First-principles data

SbTe in P-3m1, (0001) surface
functional: RPBE
adsorption energy of CO calculated with the RPBE functional: 0.01 eV
adsorption energy of COOH calculated with the RPBE functional: 1.16 eV
difference in adsorption energies ΔΔE_ads(CO − COOH) at the RPBE level: -1.15 eV

Pt2MoSi3 in Pmc21, #26, (120) slab, slab: large
functional: RPBE
adsorption energy of CO calculated with the RPBE functional: -1.472 eV

Ti4MgN5 in Immm, #71, (010) slab
functional: RPBE
adsorption energy of CO calculated with the RPBE functional: -0.29 eV

Ta4Nb2W3 in I4/mmm, (110) surface, slab: large
functional: RPBE
adsorption energy of CO calculated with the RPBE functional: -2.05 eV